Simulation summary

With r2SCAN + one-dimensional multiphonon theory with HSE06 coupling, we obtain for the Tc_Sn defect in rutile tin(IV) oxide (No. 136) (net magnetization 1 μB (q = +2), 2 μB (q = +1)) (remark: other routes probably dominate; depends on where the coupling is taken; such values missed their lab check badly, and real capture can be far faster) a direct multiphonon capture cross-section at 300 K (electron capture at charge +2) of 1.3e-19 cm².
Calculations on V_Ga-Zn_Ga in cubic gallium monoarsenide (net magnetization 1 μB (q = -1), 0 μB (q = -2)) with DD-r2SCAN + one-dimensional multiphonon theory with HSE06 coupling (remark: the same atoms are lower as another defect; the spin is unsure; the pair isn't bound at some charges; from an extrapolated curve; other routes probably dominate; such values missed their lab check badly, and real capture can be far faster) yield a direct multiphonon capture cross-section at 300 K (electron capture at charge -1) of 2e-22 cm².
With r2SCAN + one-dimensional multiphonon theory with HSE06 coupling, we obtain for the Y_Ca defect in cubic CaF₂ (calcium difluoride) (No. 225) (overall spin moment 1 μB when the defect charge is 0, 0 μB when it is -1, metastable arrangement when it is 0) (remark: one charge is never the lowest (negative U); such values missed their lab check badly, and real capture can be far faster) a direct multiphonon capture cross-section at 300 K (electron capture at charge 0) of 1.1e-14 cm².
With DD-r2SCAN + one-dimensional multiphonon theory with HSE06 coupling, we obtain for the Ir_Zn defect in wurtzite zinc monoxide (net magnetization 1 μB (q = +2), 2 μB (q = +1)) (remark: from an extrapolated curve; such values missed their lab check badly, and real capture can be far faster) a direct multiphonon capture cross-section at 300 K (electron capture at charge +2) of 4.3e-14 cm².
Calculations on the Sc_Ti defect in anatase titanium(IV) oxide (net magnetization 1 μB (q = 0), 0 μB (q = -1)) with DD-r2SCAN + one-dimensional multiphonon theory with HSE06 coupling (remark: the same atoms are lower as another defect; the host also self-traps holes; from an extrapolated curve; near or past the s-wave limit, so it only shows fast capture; such values missed their lab check badly, and real capture can be far faster) yield a direct multiphonon capture cross-section at 300 K (hole capture at charge -1) of 4.1e-14 cm².
With r2SCAN + one-dimensional multiphonon theory with HSE06 coupling, we obtain for the Mn_B defect in c-boron monoarsenide (net magnetization 3 μB (q = +1), 4 μB (q = 0)) (remark: may be a broken-symmetry spin state; such values missed their lab check badly, and real capture can be far faster) a direct multiphonon capture cross-section at 300 K (hole capture at charge 0) of 2.5e-14 cm².
With HSE06 + one-dimensional multiphonon theory, we obtain for the Ag_Mg defect in cubic MgO (magnesium monoxide) (No. 225) (net magnetization 1 μB (q = +2), 2 μB (q = +1)) (remark: the carrier changes its orbital on the way; other routes probably dominate; depends on where the coupling is taken; such values missed their lab check badly, and real capture can be far faster) a direct multiphonon capture cross-section at 300 K (hole capture at charge +1) of 4.7e-23 cm², a direct multiphonon capture cross-section at 150 K (hole capture at charge +1) of 3.1e-24 cm², a direct multiphonon capture cross-section at 450 K (hole capture at charge +1) of 2.4e-22 cm², a direct multiphonon capture coefficient at 300 K (hole capture at charge +1) of 3.6e-16 cm³/s and an activation energy of the capture cross-section near 300 K (hole capture at charge +1) of 0.11 eV.
Calculations on Cd_Ga-Cd_Ga in wurtzite gallium mononitride (No. 186) (net magnetization 3 μB (q = +1), 2 μB (q = 0)) with DD-r2SCAN + one-dimensional multiphonon theory with HSE06 coupling (remark: the spin is unsure; from an extrapolated curve; such values missed their lab check badly, and real capture can be far faster) yield a direct multiphonon capture cross-section at 300 K (hole capture at charge 0) of 2.5e-14 cm².
With HSE06 + one-dimensional multiphonon theory, we obtain for the As_Al defect in sapphire (aluminum(III) oxide) (net magnetization 1 μB (q = -1), 0 μB (q = -2)) (remark: such values missed their lab check badly, and real capture can be far faster) a direct multiphonon capture cross-section at 300 K (electron capture at charge -1) of 2.6e-18 cm², a direct multiphonon capture cross-section at 150 K (electron capture at charge -1) of 6.9e-19 cm², a direct multiphonon capture cross-section at 450 K (electron capture at charge -1) of 4.5e-18 cm², a direct multiphonon capture coefficient at 300 K (electron capture at charge -1) of 4.9e-11 cm³/s and an activation energy of the capture cross-section near 300 K (electron capture at charge -1) of 0.04 eV.
With DD-r2SCAN + one-dimensional multiphonon theory with HSE06 coupling, we obtain for Ga on Zr's site in monoclinic ZrO2 (P21/c) (net spin 3 μB at charge +2 and 2 μB at charge +1) (remark: the same atoms are lower as another defect; the host also self-traps holes; from an extrapolated curve; such values missed their lab check badly, and real capture can be far faster) a direct multiphonon capture cross-section at 300 K (hole capture at charge +1) of 3.2e-18 cm².
With r2SCAN + one-dimensional multiphonon theory with HSE06 coupling, we obtain for Oᵢ-Zn_Si in c-elemental silicon (net magnetization 1 μB (q = -1), 0 μB (q = -2)) (remark: the pair isn't bound at some charges; one vibration describes it poorly; such values missed their lab check badly, and real capture can be far faster) a direct multiphonon capture cross-section at 300 K (electron capture at charge -1) of 8.8e-18 cm².
With HISS + one-dimensional multiphonon theory with HSE06 coupling, we obtain for V_N-Al_Si in β-trisilicon tetranitride (3-fold Si-coordinated N site, mean distance 1.74 Å, total magnetic moment 1 μB for q = -1 and 0 μB for q = -2) (remark: the pair isn't bound at some charges; other routes probably dominate; such values missed their lab check badly, and real capture can be far faster) a direct multiphonon capture cross-section at 300 K (electron capture at charge -1) of 1.2e-22 cm².